First-principles data

Al3O3N [R-3m], S on N's site, in the growth that favours it most / r2SCAN with HSE06 band edges / E_form (EF at midgap) 1.72 eV
rhombohedral EuZrB2O6 [R-3] / r2SCAN+U / Curie temperature TC 0.59 K / mean-field transition temperature TMF 0.82 K / Curie-Weiss temperature θCW 0.82 K / spin-wave bandwidth 0.087 meV / stiffness constant D in the magnon dispersion E = Dq² 0.25 meV Å² / exchange stiffness 0.01 pJ/m